{"formula": "diamond (C)", "case": "H(i)–As(C) complex, lowest formation energy configuration for each q", "xc": "r²SCAN", "remark": "the pair may not be bound", "relaxation volume (charge +1, Fermi level at the valence band top) [Å³]": 16.2, "relaxation volume (charge +1, Fermi level at the conduction band bottom) [Å³]": 17.0, "slope of the formation energy with tensile biaxial strain in the (001) plane (charge +1, Fermi level at the valence band top, minimum over orientations) [meV/%]": -847, "slope of the formation energy with tensile biaxial strain in the (001) plane (charge +1, Fermi level at the valence band top, maximum over orientations) [meV/%]": -743, "slope of the formation energy with tensile strain under uniaxial stress along [110] (charge +1, Fermi level at the valence band top, minimum over orientations) [meV/%]": -531, "slope of the formation energy with tensile strain under uniaxial stress along [110] (charge +1, Fermi level at the valence band top, maximum over orientations) [meV/%]": -304}
{"formula": "Ti5Si3", "sg": "P6_3/mcm, hexagonal", "case": "migration of the titanium vacancy, matrix self-diffusion", "xc": "r²SCAN", "relaxation volume (in the lowest state) [Å³]": -5.7, "relaxation volume (at the transition state) [Å³]": 1.6}
{"formula": "Al3Ir", "sg": "P6_3/mmc, hexagonal", "case": "Ir(Al), 4f Wyckoff site of Al", "xc": "r²SCAN", "remark": "the lattice has imaginary phonons in one or more functionals", "relaxation volume (192-site supercell) [Å³]": 0.6, "distance from the defect atom to the nearest Al atom [Å]": 2.53}
{"formula": "theta-Al2O3", "case": "V(Al)–F(O) complex, lowest formation energy configuration for each q", "xc": "HSE", "remark": "not checked against measurements", "relaxation volume (charge -2, Fermi level at the valence band top) [Å³]": -2.1, "relaxation volume (charge -2, Fermi level at the conduction band bottom) [Å³]": -16.7, "slope of the formation energy with tensile biaxial strain in the (001) plane (charge -2, Fermi level at the valence band top) [meV/%]": 217, "slope of the formation energy with tensile strain under uniaxial stress along [100] (charge -2, Fermi level at the valence band top) [meV/%]": -48}